Simulation summary

r2SCAN run on LaAg2Al2 in P4/nmm, (100) surface, 13.2 Å film finished: work function = 3.8 eV
r²SCAN+rVV10 run on VW2GeSi5 in Fmm2, (010) surface, 6.8 Å film finished: work function = 4.5 eV
HSE06 run on (0 0 1)-oriented PdIrSi2 surface in P2_1/m, 12.1 Å slab finished: work function = 4.7 eV
r2SCAN run on (1 0 0)-oriented InPt2U2 surface in P4_2/mnm, 14.8 Å slab (remark: doubtful) finished: work function = 3.4 eV
PBEsol run on (0001)-oriented SnAg3 surface in P6_3/mmc, 4.7 Å slab finished: work function = 4.4 eV
HISS run on ScFe4As2 in P42/mnm, (001) surface, 9.3 Å film (remark: doubtful) finished: work function = 4.0 eV
PBEsol run on CoRuY2, (110) thin film, about 7 Å thick, with copper in place of the outermost cobalt finished: work function = 3.7 eV
HSE06 run on NbZr2, (100) thin film, about 8 Å thick, with vanadium in place of the outermost niobium finished: work function = 3.2 eV